First-principles data

According to optB88-vdW on rev-vdW-DF2 geometries, an ordered monolayer of the aminosilane C16H21NSi (O-H* + R-SiMe2(NMe2) → O-SiMe2R* + HNMe2, R = biphenyl-4-yl) on hydroxylated (0001) surface of α-quartz SiO2 (geminal silanols, 9.7 OH/nm²) (remark: not checked against measurements; a small difference, which magnifies errors; at one density or more, includes a rearrangement of the surface) has a reaction energy per added molecule (on going from 1.95 to 2.44 per nm², negative if favourable) of -0.6 eV and a reaction energy per added molecule (on going from 2.44 to 3.25 per nm², negative if favourable) of 0.8 eV.
According to rev-vdW-DF2, an ordered monolayer of the thiol C12H26S (R-SH → RS* + ½ H2, R = dodecyl) on pristine Pt(111) (remark: not checked against measurements; a small difference, which magnifies errors) has a reaction energy per added molecule (on going from 3.75 to 4.28 per nm², negative if favourable) of -2.0 eV and a reaction energy per added molecule (on going from 4.28 to 5.00 per nm², negative if favourable) of -1.4 eV.
At the r2SCAN+rVV10 level, an inhibitor layer of diethyl sulfide (bound by Et2S → C4H9S* + ½ H2) on bare Cu(111) surface (1.48 nm² cell) (remark: this method missed its lab check on layers' densities and losses; the full layer is unfavourable at 200 °C and 100 Pa) shows a reaction energy per added molecule (from 2 to 2.7 per nm²) of -0.17 eV and a reaction energy per added molecule (from 2.7 to 3.4 per nm²) of 0.41 eV.
At the optB88-vdW//r2SCAN+rVV10 level, an inhibitor layer of (dimethylamino)trimethylsilane (bound by SiMe3(NMe2) → SiMe3(NMe2)*) on amorphous Al2O3 with 7.2 F per nm² (1.11 nm² cell) (remark: r2SCAN+rVV10 missed its lab check on layers' densities and losses; one more molecule would fit; one patch of a glass that a learned potential made; the slab has a lower form) shows a reaction energy per added molecule (from 0 to 0.9 per nm²) of -2.03 eV and a reaction energy per added molecule (from 0.9 to 1.8 per nm²) of -0.78 eV.
According to r2SCAN+rVV10 on rev-vdW-DF2 geometries, an ordered monolayer of the carboxylic acid C7H6O2 (R-COOH → RCOO* + H*, R = phenyl, H* on a surface anion) on bare m-HfO2(001) surface (remark: not checked against measurements; a small difference, which magnifies errors; at one density or more, includes a rearrangement of the surface) has a reaction energy per added molecule (on going from 2.53 to 3.79 per nm², negative if favourable) of -2.5 eV.
At the RPBE//r2SCAN+rVV10 level, an inhibitor layer of acetone (bound by acetone → C3H5O* + ½ H2) on bare Mo(110) surface (1.54 nm² cell) (remark: r2SCAN+rVV10 missed its lab check on layers' densities and losses) shows a reaction energy per added molecule (from 0 to 0.7 per nm²) of -0.72 eV, a reaction energy per added molecule (from 0.7 to 1.3 per nm²) of -0.70 eV, a reaction energy per added molecule (from 1.3 to 2 per nm²) of -0.59 eV, a reaction energy per added molecule (from 2 to 2.6 per nm²) of -0.62 eV, a reaction energy per added molecule (from 2.6 to 3.3 per nm²) of -0.14 eV and a reaction energy per added molecule (from 3.3 to 3.9 per nm²) of 0.35 eV.
According to optB88-vdW on rev-vdW-DF2 geometries, an ordered monolayer of the phosphonic acid C12H24F3O3P (R-PO(OH)2 → RPO3H* + ½ H2, R = 12,12,12-trifluorododecyl) on pristine Ru(0001) (remark: not checked against measurements; a small difference, which magnifies errors) has a reaction energy per added molecule (on going from 3.17 to 3.97 per nm², negative if favourable) of -4.0 eV and a reaction energy per added molecule (on going from 3.97 to 4.54 per nm², negative if favourable) of -3.5 eV.
According to optB88-vdW//r2SCAN+rVV10, an inhibitor layer of 3-hexyne (bound by hexyne → C6H9* + ½ H2) on bare W(110) surface (1.48 nm² cell) (remark: r2SCAN+rVV10 missed its lab check on layers' densities and losses) has a reaction energy per added molecule (from 0 to 0.7 per nm²) of -3.58 eV, a reaction energy per added molecule (from 0.7 to 1.3 per nm²) of -3.69 eV, a reaction energy per added molecule (from 1.3 to 2 per nm²) of -3.53 eV, a reaction energy per added molecule (from 2 to 2.7 per nm²) of -3.59 eV, a reaction energy per added molecule (from 2.7 to 3.4 per nm²) of -2.22 eV and a reaction energy per added molecule (from 3.4 to 4 per nm²) of 0.01 eV.